Simulation summary

According to r²SCAN, B2NP in I-42d, No. 122 has an elastic tensor component C13 of 115.0 GPa, an elastic tensor component C33 of 483.8 GPa, an elastic tensor component C44 of 264.9 GPa, a ν_H of 0.133, an empirically estimated Vickers hardness of 35.69 GPa and an isotropic aggregate V_P of 13.18 km s⁻¹.

At the HLE16 level, CdIn2S4 in R-3m (on the lattice of CdBi2S4) (remark: doubtful) shows a directional harmonic mean hole mass ⟨1/m_h*⟩⁻¹ of 1.780 m_0. Measurements on unstrained CdIn2S4 (Fd-3m) find a hole mass of 0.3 m_e.

According to r²SCAN, KBaP in F-43m (+2.4% biaxial strain in the (110) plane, other dimensions held) (remark: doubtful) has a directional harmonic mean hole mass ⟨1/m_h*⟩⁻¹ of 1.452 m_0.

According to GGA-PBEsol, BaMgSi in P6_3/mmc, No. 194 has a density of electronic states g(E) within roughly 0.2 eV on either side of the Fermi level of 0.109 states/eV per atom, a Hill-averaged shear modulus G_H of 26.71 GPa, a Hill-averaged Young's modulus of 64.43 GPa, an elastic tensor component C11 of 92.05 GPa, an elastic tensor component C12 of 23.10 GPa and an elastic tensor component C13 of 24.90 GPa.

According to r²SCAN, Cu4Hf3Nb in P4/mmm, No. 123 (remark: doubtful) has a largest atomic spin magnetic moment of 0.444 μ_B.

According to r²SCAN, AlNiRu2 in Fm-3m, No. 225 (under biaxial strain of +1% in the (001) plane, other dimensions fixed) has an average nearest-neighbor distance ⟨d_NN⟩ of 2.564 Å, a minimum first-shell distance around Ni of 2.564 Å and a longest Ni bond length in the first coordination shell of 2.564 Å.

At the r²SCAN level, RhSn4 in P3_121, No. 152 (0.5 GPa) shows a density of electronic states g(E) within roughly 0.4 eV on either side of the Fermi level of 0.284 states/eV per atom.

According to HSE06, Ba2H3N3Sr4 in C2/m, No. 12 has a minimum first-shell distance around N of 2.550 Å and a longest N bond length in the first coordination shell of 2.697 Å.